First-principles data

Q: What does r2SCAN+rVV10 give for Ca2BiO4 (space group Pbam, No. 55)?
A: The ν_NQR of the highest-frequency ²⁰⁹Bi line is 35.5 MHz.

Q: What does r2SCAN+U give for lammerite (Cu3(AsO4)2)?
A: The incompressibility is 113 GPa.

Task: estimate the r2SCAN result for MgHg2ZnSe4 (space group I-4).
Answer: incompressibility 53 GPa

Task: estimate the r2SCAN+rVV10 result for Nb8Fe (space group Fmmm, No. 69).
Answer: principal plasma energy ratio ħω_p,mid/ħω_p,max 0.95, solar absorption efficiency of a flat surface 29 %, visible light transmittance of a film 10 nm thick 16 %, −ε′/ε″ (633 nm) 0.41, reflectance R at λ = 633 nm 67 % and variation of reflectance R with polarisation at 633 nm 2 points